First-principles data

## ScHfCo10 (Pmmm)
r2SCAN results
Vzz at the Sc nucleus: 4.59 ×10²¹ V/m²
scandium electric field gradient (EFG) asymmetry parameter: 0.13
magnitude of the Sc quadrupole coupling constant: 24.4 MHz
position of the highest-frequency peak in the scandium NQR spectrum: 5.22 MHz
Vzz at the Hf nucleus: 27.8 ×10²¹ V/m²
hafnium electric field gradient (EFG) asymmetry parameter: 0.03

## Mg3Ru2IrSn3 (P-62m)
r2SCAN results
interband contribution to ε2 at 3 eV: 11
interband contribution to ε2 at 5 eV: 13

## TaCo (Pnma)
r2SCAN results
CIELAB lightness L*: 80
colour parameter a*: 0.00
b* coordinate in CIELAB colour space: 2
C*ab: 2

## YFeBC (P4/nmm)
r2SCAN results
magnitude of the B quadrupole coupling constant: 2.09 MHz
position of the highest-frequency peak in the boron NQR spectrum: 1.04 MHz
Vzz at the C nucleus: -2.93 ×10²¹ V/m²
carbon electric field gradient (EFG) asymmetry parameter: 0.00

## Ni7Zn2Ga3 (Fmmm)
r2SCAN results
spectral width of the hyperbolic regime: 0.00 eV
average interband ε₂ between 800 and 2500 nm: 34

## LiBi2PdO6 (R3)
r2SCAN shifted to the HSE06 gap results
theoretical energy difference ΔE (absorption onset minus band gap): 0.06 eV
direct-transition absorption onset at α = 10 × 10⁴ cm⁻¹: 1.23 eV
α at 589 nm (direct transitions only): 0.056 per μm
ideal solar conversion efficiency of a 0.5 micron thick PV cell without phonon-assisted absorption: 25.9 %

## Sc3RuAu2 (P4/mmm)
r2SCAN results
Sc 3d electron count per atom (filled states): 1.8
centre of gravity of the occupied Sc 3d states with respect to the Fermi energy: -2.27 eV
Ru 4d electron count per atom (filled states): 7.5
centre of gravity of the occupied Ru 4d states with respect to the Fermi energy: -2.06 eV
Au 5d electron count per atom (filled states): 9.6
centre of gravity of the occupied Au 5d states with respect to the Fermi energy: -5.25 eV

## Cs2BaCd2S4 (C2/m)
r2SCAN+rVV10 results
mean Bader charge on cesium atoms: 0.81 e
mean Bader charge on barium atoms: 1.45 e
mean Bader charge on cadmium atoms: 0.82 e
mean Bader charge on sulfur atoms: -1.17 e